Computed values

| Formula | Symmetry | Case | Theory | Specific surface energy [J/m²] |
|---|---|---|---|---|
| Ag2Nb3Se6Te | Amm2 | (010) surface, 5.1 Å film | MACE-MPA-0 (machine-learned potential) | 0.8 |
| Pt3Cu | R-3m | (11-20) surface, 6.8 Å film | r2SCAN | 2.1 |
| indium gallium antimonide InGaSb2 | Pmc2_1, #26 | (110) slab, t_film = 3.9 Å | SevenNet-l3i5+D3(BJ) (machine-learned potential) | 0.5 |
| CuThAsO(100) surface | P4/nmm, #129 | t_film = 7.9 Å | r2SCAN | 1.4 |